Simulation summary

Within r2SCAN meta-GGA, the O 1s core level of cubic potassium bismuthate [Pn$\bar{3}$] (reference: IrO2, in space group 136) is found to have a BE relative to the VBM of 527.50 eV, a core-level shift (CLS) of -2.50 eV, an initial-state CLS of -3.42 eV and a final-state contribution to the core-level shift of 0.91 eV.
Within r2SCAN meta-GGA, aluminate sodalite Sr$_4$Al$_6$O$_{12}$S is found to have an average self-force constant of Sr of 106 N/m, an average self-force constant of Al of 489 N/m, an average self-force constant of O of 284 N/m and an average self-force constant of S of 65 N/m.
Within r2SCAN meta-GGA, Pb3TiO5 [P21] (remark: signs depend on the cell's orientation) is found to have a purely electronic Pockels coefficient r43 of -0.67 pm/V, a purely electronic Pockels coefficient r32 of -0.70 pm/V, a purely electronic Pockels coefficient r22 of 1.06 pm/V, a purely electronic Pockels coefficient r41 of -0.15 pm/V, a purely electronic Pockels coefficient r63 of -0.14 pm/V and a purely electronic Pockels coefficient r12 of -0.43 pm/V.
Within HSE06+SOC, electrons in RhBO3 [R-3c] is found to have a thermoelectric power at 900 K and a carrier density of 1e+18 cm⁻³ of -835 uV/K, a thermoelectric power at 900 K and a carrier density of 1e+19 cm⁻³ of -636 uV/K, a thermoelectric power at 900 K and a carrier density of 1e+20 cm⁻³ of -439 uV/K and a thermoelectric power at 900 K and a carrier density of 1e+21 cm⁻³ of -245 uV/K.